At the r2SCAN meta-GGA level, monoclinic CsFeGeO4 in Cc shows a Debye average elastic wave velocity (vm) of 2.29 km/s, a maximum speed of sound in any direction of 4.43 km/s, a minimum sound velocity over all directions of 1.72 km/s, a Zac (polycrystalline) of 16.6 MRayl and a Cahill minimum thermal conductivity κ_min at 300 K of 0.61 W/mK.